Simulation summary

[GGA-PBE] E-phase TiNiSi: longest distance from Ti to its first shell of neighbours = 2.901 Å
[GGA-PBEsol] TiSiO4 (C2), (001) biaxial strain, ε = +1.5%: longest distance from Ti to its first shell of neighbours = 1.812 Å, strain normal to the (001) plane = -1.645 %